Relaxed structures from a DFT study of a P vacancy near the interface of Al2O3 on In-terminated InP(001)

They can include metastable forms and reference structures, such as a clean host or a free molecule. Learned potentials proposed many of the starting structures, and made any amorphous part.

A periodic cell (Al58H2In56O98P47, charge -3), relaxed in r2SCAN:
261
Lattice="11.8136 0 0 0 11.8136 0 0.3338 0.4991 31.6408" pbc="T T T"
In 0.583 0.027 0.116
O 7.987 10.802 0.125
In 9.067 3.037 0.18
In 2.84 3.265 0.244
In 11.534 6.338 0.226
In 6.178 0.036 0.471
In 8.993 9.205 1.019
In 2.995 9.099 1.071
P 4.646 4.765 1.357
P 7.45 1.849 1.699
P 10.375 4.641 1.743
P 1.725 1.532 1.795
P 7.376 7.45 1.792
P 1.412 7.396 1.929
P 10.7 10.751 1.949
P 4.575 10.728 2.067
In 0.21 3.134 3.11
In 3.211 5.963 3.12
In 8.98 0.364 3.188
In 5.607 3.075 3.226
In 8.88 6.046 3.338
In 5.985 9.011 3.324
In 0.118 9.113 3.46
In 3.381 0.69 3.737
P 2.582 3.643 4.003
P 10.379 1.891 4.719
P 7.246 4.635 4.678
P 4.354 7.632 4.746
P 7.469 10.626 4.662
P 10.451 7.514 4.832
P 1.612 10.723 4.773
In 5.571 0.34 5.767
In 11.823 0.339 6.158
In 8.758 3.254 6.178
In 5.872 6.167 6.183
In 8.907 9.112 6.165
In 2.908 9.166 6.27
In 2.169 4.039 6.41
In 0.116 6.014 6.414
P 7.164 1.709 7.494
P 10.296 10.684 7.649
P 1.412 1.876 7.676
P 4.315 4.784 7.686
P 7.329 7.713 7.657
P 4.428 10.68 7.658
P 10.163 4.705 7.775
P 1.415 7.769 7.803
In 8.702 0.317 9.018
In 5.816 3.241 9.045
In 2.913 0.351 9.073
In 5.854 9.194 9.124
In 11.675 3.213 9.184
In 8.748 6.241 9.168
In 2.936 6.282 9.2
In 11.738 9.254 9.18
P 10.195 1.724 10.634
P 4.382 1.796 10.618
P 7.277 4.726 10.619
P 1.395 4.755 10.613
P 10.291 7.695 10.645
P 7.349 10.639 10.627
P 1.422 10.724 10.643
P 4.426 7.714 10.687
In 2.883 3.284 12.045
In 2.865 9.172 12.044
In 5.892 0.34 12.062
In 11.722 0.312 12.13
In 8.803 3.291 12.062
In 5.877 6.205 12.142
In 11.767 6.212 12.118
In 8.817 9.157 12.096
P 4.387 10.62 13.475
P 1.401 1.849 13.571
P 7.37 1.825 13.572
P 4.378 4.703 13.588
P 10.307 4.703 13.619
P 7.42 7.642 13.642
P 1.435 7.706 13.615
P 10.259 10.61 13.631
In 2.941 0.321 14.883
In 5.915 9.23 14.942
In 2.913 6.178 15.034
In 8.838 0.366 15.06
In 5.85 3.227 15.057
In 11.686 9.079 15.105
In 11.769 3.262 15.155
In 8.877 6.13 15.161
P 4.572 1.504 16.443
P 4.557 7.627 16.425
P 1.346 10.78 16.366
P 7.224 10.804 16.473
P 7.355 4.609 16.637
P 1.504 4.743 16.605
P 10.349 1.706 16.66
P 10.44 7.48 16.747
In 2.916 9.16 17.417
In 8.767 9.154 17.523
In 3.005 2.982 17.648
In 6.258 6.472 17.957
In 0.271 0.47 18.166
In 8.785 3.04 18.167
In 6.016 0.377 18.437
O 1.48 7.949 18.365
In 0.401 6.186 18.468
O 7.264 8.125 18.606
O 1.488 2.035 18.781
O 7.767 1.41 19.145
O 4.421 3.294 19.155
H 9.546 4.112 19.299
O 2.662 10.147 19.311
O 8.607 10.238 19.373
O 3.378 5.966 19.666
Al 1.312 8.996 19.749
O 4.298 0.661 19.763
O 0.683 4.587 19.919
Al 7.12 9.293 19.939
O 5.609 10.22 19.851
Al 4.595 4.797 19.997
O 6.067 5.803 19.968
O 11.42 9.332 20.013
O 11.526 11.78 20.103
Al 1.097 2.909 20.244
Al 10.092 10.643 20.33
Al 3.965 10.822 20.326
O 11.698 6.924 20.636
Al 4.354 2.208 20.745
Al 7.942 1.394 20.953
O 11.385 2.453 21.009
O 6.23 2.153 21.126
Al 3.067 6.775 21.142
O 2.251 8.297 21.097
O 2.574 2.904 21.23
O 9.509 0.431 21.341
Al 0.415 5.475 21.407
O 7.146 8.209 21.394
Al 6.183 6.689 21.54
Al 10.953 8.323 21.509
O 4.73 3.987 21.587
O 9.551 9.526 21.61
O 8.512 3.034 21.708
Al 11.357 0.784 21.812
O 3.17 10.611 21.992
Al 6.675 3.645 22.132
O 2.087 5.618 22.133
O 4.519 6.873 22.137
O 7.28 11.92 22.128
Al 10.238 3.235 22.151
O 4.252 1.138 22.344
O 10.896 4.866 22.416
O 1.232 0.873 22.552
Al 3.042 4.044 22.593
O 6.892 5.41 22.557
O 9.856 7.366 22.642
Al 2.15 9.218 22.629
Al 8.458 8.541 22.686
O 0.333 9.027 22.688
Al 5.928 1.03 22.811
Al 8.934 11.485 23.01
Al 2.84 12.089 23.01
O 10.833 11.427 23.206
O 10.96 2.255 23.446
O 6.466 2.637 23.574
Al 10.216 6.005 23.675
O 1.592 3.687 23.764
O 2.877 8.068 23.787
O 4.133 4.7 23.877
O 8.532 9.952 23.864
Al 1.026 1.997 23.971
Al 3.804 6.52 23.994
O 7.615 7.668 24.027
Al 11.763 10.195 23.991
O 8.796 1.083 24.145
O 1.785 10.305 24.237
Al 7.174 5.993 24.264
O 8.897 5.155 24.441
O 6.124 0.386 24.57
O 2.776 1.188 24.552
O 11.708 6.319 24.602
Al 7.292 1.697 24.802
O 5.323 6.826 24.831
Al 1.166 5.061 24.886
Al 10.263 1.598 25.113
Al 2.403 8.943 25.258
Al 8.178 8.916 25.299
O 12.054 1.363 25.412
Al 5.023 4.457 25.385
O 6.754 4.713 25.413
O 2.601 5.92 25.383
O 10.994 9.527 25.418
O 6.366 9.53 25.558
O 9.465 7.538 25.748
Al 8.498 4.093 25.899
Al 11.373 7.727 25.894
O 10.207 3.289 25.971
Al 5.42 8.134 26.047
Al 6.076 11.196 26.05
Al 3.69 1.323 26.081
O 4.623 2.88 26.117
O 7.817 2.461 26.231
O 1.251 8.274 26.379
O 3.739 8.697 26.355
O 1.05 4.219 26.452
O 9.721 12.23 26.474
O 4.553 11.724 26.719
O 8.595 9.679 26.892
Al 10.273 10.481 26.906
Al 0.762 0.926 27.008
O 4.515 5.261 26.983
Al 2.635 5.027 27.161
O 11.122 6.495 27.218
Al 9.356 6.607 27.248
O 6.596 7.407 27.197
O 12.082 11.12 27.242
O 2.403 1.379 27.32
Al 11.415 3.545 27.258
O 8.661 5.016 27.427
O 6.942 12.043 27.38
Al 8.43 1.24 27.599
Al 2.621 8.026 27.754
Al 4.845 3.573 27.897
O 11.527 1.936 28.024
O 1.939 6.372 28.109
Al 5.603 6.283 28.249
Al 7.66 8.822 28.258
O 3.111 3.733 28.356
O 10.83 9.384 28.414
O 4.188 7.479 28.527
O 4.917 1.98 28.581
O 6.188 4.576 28.626
Al 12.103 6.089 28.605
O 6.061 9.652 28.559
Al 5.425 12.063 28.562
O 8.56 2.637 28.724
O 8.869 7.449 28.652
O 11.703 4.38 28.825
O 2.038 9.457 28.831
Al 0.443 10.31 28.784
Al 7.924 4.221 28.916
Al 3.105 1.855 28.971
O 9.261 12.088 29.028
Al 10.72 1.171 29.445
O 3.724 11.861 29.351
Al 5.203 8.509 29.563
Al 10.021 8.382 29.693
O 8.474 9.516 29.733
O 6.231 7.093 29.845
O 11.491 7.088 29.836
O 11.83 11.643 29.905
Al 3.062 10.41 29.986
Al 8.114 11.184 30.032
O 6.508 11.969 30.026
O 1.737 2.075 30.088
Al 0.614 3.438 30.2
O 8.237 4.838 30.569
O 10.955 2.446 30.708
O 4.221 9.3 30.735
H 4.233 2.891 30.773
O 1.341 4.688 31.184
O 10.404 8.476 31.43
O 2.093 10.673 31.402
In 6.892 6.2 31.606

A periodic cell (Al58H2In56O98P47, charge -2, net moment 1 μB), relaxed in r2SCAN:
261
Lattice="11.8136 0 0 0 11.8136 0 0.3338 0.4991 31.6408" pbc="T T T"
O 7.921 10.854 0.128
In 0.537 0.137 0.153
In 8.999 3.074 0.166
In 11.499 6.351 0.227
In 2.771 3.327 0.33
In 6.075 0.026 0.453
In 8.941 9.244 0.983
In 2.934 8.997 1.077
P 4.575 4.799 1.518
P 7.437 1.771 1.698
P 10.232 4.702 1.686
P 7.265 7.54 1.757
P 1.426 1.853 1.934
P 10.682 10.768 1.917
P 1.41 7.276 1.985
P 4.501 10.672 2.038
In 5.897 3.277 3.107
In 9 0.342 3.227
In 8.801 6.151 3.244
In 2.927 0.407 3.375
In 11.844 3.576 3.43
In 5.946 9.039 3.384
In 0.072 9.056 3.359
In 3.062 5.698 3.486
P 10.362 1.847 4.736
P 4.473 1.882 4.737
P 7.353 4.668 4.731
P 10.385 7.524 4.745
P 7.497 10.615 4.685
P 4.397 7.594 4.75
P 1.547 10.59 4.798
In 2.932 3.722 5.856
In 0.127 5.665 5.861
In 5.93 0.274 6.128
In 11.866 0.353 6.168
In 8.832 3.203 6.224
In 5.95 6.207 6.216
In 8.966 9.117 6.168
In 2.962 9.061 6.259
P 1.604 1.929 7.49
P 1.406 7.481 7.536
P 10.416 10.624 7.647
P 7.384 1.698 7.694
P 4.481 4.727 7.685
P 10.333 4.678 7.671
P 7.444 7.698 7.67
P 4.462 10.611 7.652
In 2.961 0.358 9.016
In 11.875 9.06 9.041
In 8.917 0.245 9.127
In 5.927 3.221 9.126
In 11.863 3.202 9.064
In 2.96 6.194 9.084
In 8.912 6.196 9.116
In 5.936 9.149 9.131
P 1.5 10.623 10.524
P 4.444 1.748 10.607
P 10.404 1.729 10.606
P 1.491 4.711 10.595
P 7.427 4.713 10.604
P 4.466 7.63 10.603
P 10.399 7.649 10.621
P 7.433 10.595 10.63
In 2.961 3.24 12.045
In 8.933 3.243 12.041
In 2.948 9.121 11.988
In 11.851 0.228 12.084
In 5.963 0.298 12.058
In 5.958 6.173 12.095
In 11.855 6.162 12.107
In 8.904 9.099 12.081
P 4.451 10.568 13.448
P 7.455 1.795 13.537
P 1.483 1.789 13.556
P 4.462 4.676 13.56
P 10.391 4.668 13.615
P 7.481 7.603 13.619
P 1.513 7.678 13.588
P 10.342 10.573 13.596
In 3.019 0.268 14.878
In 5.975 9.188 14.932
In 8.902 0.318 15.034
In 5.929 3.197 15.037
In 2.984 6.146 15.014
In 11.833 3.203 15.142
In 8.937 6.093 15.146
In 11.757 9.046 15.088
P 4.626 1.488 16.434
P 4.601 7.601 16.425
P 1.404 10.754 16.36
P 7.27 10.78 16.452
P 10.392 1.662 16.646
P 7.412 4.585 16.629
P 1.554 4.714 16.578
P 10.483 7.462 16.728
In 2.957 9.128 17.433
In 8.802 9.13 17.525
In 3.03 2.947 17.642
In 6.302 6.441 17.954
In 0.308 0.436 18.168
In 8.82 2.993 18.156
In 6.027 0.353 18.438
O 1.489 7.946 18.363
In 0.456 6.162 18.45
O 7.29 8.108 18.6
O 1.494 2.027 18.778
O 7.761 1.398 19.145
O 4.415 3.3 19.158
H 9.577 4.056 19.296
O 2.662 10.14 19.311
O 8.605 10.235 19.36
O 3.343 5.968 19.673
Al 1.301 8.992 19.747
O 4.298 0.663 19.76
O 5.611 10.227 19.821
O 0.666 4.584 19.909
Al 7.122 9.287 19.923
Al 4.569 4.805 19.999
O 6.042 5.813 19.966
O 11.408 9.336 20.004
O 11.516 11.783 20.101
Al 1.088 2.906 20.238
Al 10.08 10.647 20.327
Al 3.959 10.826 20.326
O 11.69 6.93 20.63
Al 4.344 2.213 20.745
Al 7.927 1.402 20.956
O 11.378 2.456 21.015
O 6.215 2.161 21.126
O 2.233 8.306 21.103
O 2.559 2.91 21.232
Al 3.043 6.781 21.15
O 9.495 0.436 21.339
Al 0.395 5.477 21.398
O 7.125 8.217 21.387
Al 6.16 6.698 21.541
Al 10.935 8.324 21.504
O 4.713 3.997 21.59
O 9.534 9.529 21.606
O 8.495 3.041 21.707
Al 11.343 0.785 21.808
O 3.155 10.621 21.995
Al 10.222 3.238 22.149
Al 6.655 3.654 22.133
O 2.063 5.621 22.136
O 4.497 6.883 22.143
O 7.263 11.931 22.135
O 4.234 1.149 22.347
O 10.877 4.872 22.411
O 1.211 0.881 22.559
Al 3.021 4.05 22.599
O 6.871 5.421 22.557
O 9.831 7.371 22.64
Al 2.127 9.23 22.633
Al 8.436 8.55 22.685
O 0.308 9.035 22.688
Al 5.91 1.042 22.816
Al 8.914 11.498 23.014
Al 2.821 12.102 23.014
O 10.811 11.439 23.209
O 10.935 2.273 23.457
O 6.447 2.648 23.576
Al 10.194 6.006 23.667
O 1.568 3.696 23.774
O 2.846 8.078 23.797
O 4.105 4.715 23.885
O 8.505 9.962 23.863
Al 0.996 2.008 23.975
Al 3.773 6.533 23.997
O 7.577 7.684 24.026
Al 11.734 10.201 23.992
O 8.773 1.094 24.153
O 1.754 10.313 24.242
Al 7.156 6.002 24.262
O 8.871 5.169 24.446
O 6.097 0.402 24.583
O 2.751 1.198 24.561
O 11.671 6.331 24.612
Al 7.269 1.711 24.806
Al 1.133 5.072 24.89
O 5.28 6.837 24.856
Al 10.235 1.618 25.119
Al 8.138 8.935 25.301
Al 2.365 8.951 25.267
O 12.024 1.385 25.424
Al 4.985 4.498 25.404
O 6.721 4.734 25.421
O 2.565 5.933 25.393
O 10.959 9.543 25.423
O 6.325 9.547 25.577
O 9.415 7.563 25.765
Al 8.464 4.111 25.906
Al 11.329 7.741 25.9
O 10.17 3.305 25.986
Al 3.65 1.353 26.092
O 4.577 2.914 26.141
Al 5.375 8.15 26.064
Al 6.044 11.218 26.065
O 7.781 2.478 26.24
O 1.209 8.297 26.396
O 3.696 8.726 26.375
O 9.689 0.439 26.489
O 1.009 4.243 26.466
O 4.525 11.764 26.748
O 8.552 9.705 26.9
Al 10.236 10.499 26.908
Al 0.722 0.947 27.019
O 4.463 5.287 27.009
Al 2.585 5.056 27.174
O 11.071 6.515 27.228
O 6.54 7.43 27.234
O 2.361 1.406 27.337
Al 11.377 3.567 27.271
Al 9.304 6.63 27.261
O 12.041 11.143 27.259
O 8.615 5.036 27.436
O 6.905 12.064 27.404
Al 8.395 1.263 27.605
Al 2.567 8.062 27.776
Al 4.787 3.6 27.914
O 11.499 1.962 28.049
O 1.89 6.401 28.123
Al 5.538 6.304 28.272
Al 7.619 8.85 28.268
O 3.051 3.76 28.387
O 10.783 9.413 28.428
O 4.129 7.509 28.545
O 4.861 2.019 28.625
O 6.133 4.598 28.638
Al 12.055 6.114 28.611
O 6.024 9.667 28.597
Al 5.363 12.102 28.561
O 8.517 2.656 28.74
O 8.818 7.472 28.67
O 11.659 4.403 28.842
Al 0.389 10.344 28.805
Al 7.866 4.237 28.91
O 1.979 9.493 28.888
Al 3.046 1.883 28.989
O 9.222 12.115 29.045
O 3.664 11.897 29.371
Al 10.68 1.195 29.46
Al 5.143 8.531 29.581
Al 9.982 8.404 29.701
O 11.438 7.106 29.843
O 8.434 9.543 29.754
O 6.131 7.089 29.899
O 11.803 11.682 29.934
Al 2.996 10.465 30.04
Al 8.059 11.213 30.027
O 6.446 11.994 30.027
O 1.698 2.109 30.155
Al 0.568 3.483 30.224
O 8.156 4.838 30.573
O 10.899 2.478 30.736
O 4.147 9.319 30.75
H 4.176 2.907 30.913
O 1.298 4.746 31.195
O 10.384 8.516 31.434
O 2.1 10.789 31.506
In 6.822 6.196 31.631

A periodic cell (Al58H2In56O98P47, charge -2, net moment 1 μB), relaxed in r2SCAN:
261
Lattice="11.8136 0 0 0 11.8136 0 0.3338 0.4991 31.6408" pbc="T T T"
In 0.6 0.037 0.105
O 7.978 10.825 0.124
In 9.052 3.038 0.202
In 2.841 3.265 0.22
In 11.521 6.319 0.218
In 6.151 0.032 0.455
In 2.983 9.064 1.044
In 8.996 9.225 0.998
P 4.606 4.872 1.295
P 7.397 1.841 1.725
P 1.777 1.514 1.801
P 10.406 4.611 1.759
P 7.408 7.446 1.79
P 1.384 7.395 1.921
P 10.692 10.78 1.938
P 4.59 10.658 2.042
In 0.286 3.115 3.115
In 5.611 3.28 3.111
In 3.186 6.016 3.139
In 8.977 0.37 3.211
In 8.904 6.035 3.327
In 6.015 8.986 3.328
In 0.091 9.114 3.429
In 3.363 0.509 3.712
P 2.714 3.662 3.982
P 10.407 1.902 4.712
P 7.246 4.644 4.691
P 7.482 10.61 4.668
P 10.453 7.501 4.829
P 4.368 7.644 4.756
P 1.586 10.68 4.801
In 5.595 0.307 5.789
In 11.817 0.34 6.174
In 8.768 3.236 6.181
In 5.859 6.169 6.204
In 8.915 9.096 6.173
In 2.909 9.139 6.296
In 2.211 4.011 6.386
In 0.135 5.983 6.387
P 7.172 1.697 7.492
P 1.425 1.872 7.668
P 4.319 4.774 7.699
P 7.336 7.703 7.66
P 4.428 10.671 7.658
P 10.304 10.671 7.65
P 10.172 4.7 7.761
P 1.412 7.736 7.803
In 8.713 0.307 9.025
In 2.919 0.349 9.083
In 5.824 3.231 9.054
In 5.867 9.19 9.128
In 11.684 3.209 9.179
In 8.761 6.232 9.173
In 2.938 6.27 9.216
In 11.745 9.237 9.183
P 10.207 1.719 10.629
P 4.388 1.79 10.621
P 1.396 4.744 10.616
P 7.285 4.719 10.616
P 10.296 7.687 10.647
P 7.354 10.636 10.628
P 1.427 10.714 10.637
P 4.432 7.711 10.685
In 2.872 9.168 12.049
In 5.897 0.334 12.07
In 11.729 0.305 12.132
In 2.887 3.277 12.051
In 8.81 3.283 12.065
In 5.885 6.2 12.143
In 11.771 6.205 12.125
In 8.821 9.15 12.099
P 4.392 10.616 13.477
P 1.406 1.843 13.573
P 7.376 1.82 13.571
P 4.383 4.7 13.585
P 10.31 4.696 13.619
P 7.423 7.637 13.641
P 1.44 7.701 13.613
P 10.263 10.605 13.629
In 2.947 0.317 14.887
In 5.918 9.224 14.946
In 2.918 6.175 15.037
In 8.842 0.362 15.064
In 5.857 3.225 15.059
In 11.694 9.077 15.106
In 11.77 3.255 15.159
In 8.88 6.124 15.163
P 4.576 1.504 16.443
P 4.56 7.623 16.427
P 1.352 10.778 16.365
P 7.227 10.8 16.471
P 7.359 4.606 16.638
P 1.505 4.739 16.601
P 10.35 1.699 16.662
P 10.443 7.479 16.742
In 2.922 9.158 17.419
In 8.769 9.149 17.527
In 3.005 2.978 17.652
In 6.261 6.468 17.96
In 0.275 0.464 18.169
In 8.784 3.032 18.17
In 6.016 0.369 18.441
O 1.477 7.956 18.359
In 0.42 6.186 18.472
O 7.264 8.125 18.606
O 1.485 2.034 18.78
O 7.759 1.405 19.145
O 4.42 3.298 19.154
H 9.54 4.103 19.304
O 2.663 10.149 19.308
O 8.605 10.24 19.369
O 3.367 5.968 19.665
Al 1.31 9.002 19.746
O 4.298 0.665 19.758
O 5.611 10.232 19.839
O 0.678 4.585 19.915
Al 7.119 9.296 19.938
Al 4.587 4.8 19.998
O 6.06 5.807 19.968
O 11.416 9.334 20.007
O 11.522 11.781 20.103
Al 1.093 2.908 20.244
Al 10.088 10.646 20.33
Al 3.963 10.827 20.326
O 11.692 6.922 20.626
Al 4.351 2.211 20.745
Al 7.937 1.395 20.956
O 11.381 2.454 21.01
O 6.225 2.155 21.128
Al 3.06 6.776 21.142
O 2.245 8.299 21.093
O 2.57 2.906 21.229
O 9.504 0.432 21.341
Al 0.409 5.475 21.403
O 7.138 8.214 21.394
Al 6.177 6.692 21.541
Al 10.948 8.323 21.503
O 4.725 3.99 21.587
O 9.546 9.524 21.605
O 8.507 3.035 21.708
Al 11.353 0.786 21.812
O 3.166 10.612 21.989
Al 6.671 3.648 22.132
O 2.08 5.618 22.132
O 4.513 6.874 22.136
O 7.275 11.924 22.134
Al 10.232 3.236 22.151
O 4.246 1.139 22.343
O 10.892 4.867 22.414
O 1.227 0.875 22.553
Al 3.037 4.045 22.593
O 6.888 5.414 22.557
O 9.853 7.367 22.64
Al 2.145 9.219 22.626
Al 8.455 8.543 22.685
O 0.327 9.028 22.684
Al 5.922 1.036 22.814
Al 8.928 11.491 23.013
Al 2.834 12.09 23.009
O 10.828 11.432 23.208
O 10.954 2.26 23.449
O 6.459 2.644 23.577
Al 10.213 6.005 23.672
O 1.589 3.689 23.768
O 2.869 8.067 23.786
O 4.128 4.702 23.878
O 8.531 9.955 23.864
Al 1.021 2 23.971
Al 3.8 6.522 23.993
O 7.612 7.672 24.028
Al 11.757 10.195 23.987
O 8.789 1.088 24.151
O 1.779 10.306 24.234
Al 7.172 5.996 24.263
O 8.895 5.159 24.443
O 6.115 0.396 24.576
O 2.772 1.186 24.554
O 11.704 6.321 24.603
Al 7.285 1.705 24.805
O 5.318 6.83 24.831
Al 1.163 5.063 24.888
Al 10.259 1.603 25.112
Al 2.397 8.945 25.255
Al 8.175 8.921 25.298
O 12.049 1.374 25.417
Al 5.02 4.456 25.383
O 6.75 4.718 25.417
O 2.599 5.921 25.389
O 10.991 9.531 25.419
O 6.364 9.538 25.558
O 9.46 7.545 25.751
Al 8.494 4.099 25.9
Al 11.369 7.729 25.889
O 10.201 3.292 25.978
Al 5.417 8.141 26.039
Al 3.686 1.325 26.079
O 4.618 2.882 26.124
Al 6.075 11.202 26.052
O 7.81 2.467 26.239
O 1.247 8.276 26.379
O 3.735 8.704 26.353
O 9.72 0.423 26.479
O 1.045 4.226 26.459
O 4.553 11.733 26.732
O 8.592 9.684 26.896
Al 10.269 10.486 26.904
Al 0.755 0.932 27.009
O 4.515 5.26 26.986
Al 2.633 5.031 27.161
O 11.116 6.499 27.218
Al 9.35 6.612 27.247
O 6.594 7.416 27.195
O 12.075 11.127 27.246
O 2.397 1.383 27.322
Al 11.41 3.549 27.261
O 8.658 5.02 27.432
O 6.94 12.049 27.385
Al 8.428 1.246 27.597
Al 2.616 8.029 27.746
Al 4.843 3.577 27.9
O 11.53 1.945 28.039
O 1.937 6.375 28.113
Al 5.601 6.284 28.237
Al 7.656 8.824 28.256
O 3.106 3.738 28.365
O 10.825 9.392 28.423
O 4.186 7.48 28.52
O 4.912 1.988 28.594
O 6.188 4.581 28.633
Al 12.099 6.093 28.598
O 6.06 9.664 28.558
Al 5.414 12.069 28.553
O 8.567 2.637 28.736
O 8.866 7.451 28.656
O 11.697 4.385 28.833
O 2.032 9.461 28.829
Al 0.438 10.318 28.785
Al 7.925 4.221 28.915
Al 3.098 1.859 28.965
O 9.254 12.088 29.031
Al 10.706 1.178 29.449
O 3.714 11.87 29.355
Al 5.199 8.515 29.547
Al 10.019 8.383 29.692
O 8.465 9.515 29.745
O 6.236 7.107 29.834
O 11.487 7.084 29.836
O 11.828 11.656 29.91
Al 3.056 10.413 29.976
Al 8.102 11.186 30.026
O 6.494 11.971 30.025
O 1.746 2.091 30.114
Al 0.601 3.443 30.205
O 8.241 4.833 30.578
O 10.94 2.45 30.728
O 4.214 9.298 30.723
H 4.281 2.905 30.795
O 1.332 4.682 31.206
O 10.399 8.466 31.434
O 2.091 10.671 31.399
In 6.922 6.235 31.579
